{"formula": "Co2AgCu3", "sg": "P4/mmm", "xc": "PBEsol", "remark": "doubtful: the cell is unstable against strain in DFT", "shear modulus (Hill average) [GPa]": 58.80, "Young's modulus (Hill average) [GPa]": 158.3, "elastic constant C11 [GPa]": 282.9, "elastic constant C12 [GPa]": 100.8, "elastic constant C13 [GPa]": 148.7, "elastic constant C33 [GPa]": 192.8}
{"formula": "Zn6Ta7", "sg": "R-3m, No. 166", "xc": "PET-OMAD-S (machine-learned potential)", "lowest optical phonon at the zone centre (negative if imaginary) [cm⁻¹]": 70.19}
{"formula": "Ti5C4", "sg": "I4/m", "xc": "GFN1-xTB (tight binding)", "shear modulus (Hill average) [GPa]": 105.7, "Young's modulus (Hill average) [GPa]": 276.6, "elastic constant C11 [GPa]": 384.1, "elastic constant C12 [GPa]": 166.7, "elastic constant C13 [GPa]": 166.7, "elastic constant C33 [GPa]": 394.0}
{"formula": "Hg3SnS4", "sg": "P-43m, No. 215", "case": "(001) biaxial strain, ε = -1%", "xc": "PET-OMAD-S+D3(BJ) (machine-learned potential)", "volume [Å³ per atom]": 26.3}